* Hf2ZrS4Se2 (P-3m1, no. 164), neutral Zr self-interstitial, supercell size: 36 atoms: LDA maximum spin magnetic moment on a single atom 0.000 Bohr magnetons